DFT results

DFT-r2SCAN gives Rb₂Na₂SiO₄ (Pbca) an energy spacing of the two uppermost valence bands of 0.00 eV.
DFT-r2SCAN predicts that Nd2Te4O11 (C2/c) has an energy spacing of the two uppermost valence bands of 0.15 eV.
DFT-r2SCAN gives Na₂DyTmS₄ (P2/m) an energy spacing of the two uppermost valence bands of 0.00 eV.
DFT-r2SCAN gives AgBeAsO₄ (I4̄) an energy spacing of the two uppermost valence bands of 0.64 eV.